PBEsol ΔSCF on r2SCAN+rVV10 geometries gives an N atom (in a molecule with no bond to the surface; bonded to 2 H and C; accepting an H bond from O, donating an H bond to O) of intact adsorbed BuNH2 on amorphous SiO2 with 4.1 OH per nm² (coverage 0.69 per nm²) (remark: not checked against measurements; one small patch, and a learned potential made the glass; the surface is metastable, as it has a lower form) a core-level N 1s binding-energy shift (relative to N bonded to 2 H and C in gaseous BuNH2) of 0.34 eV.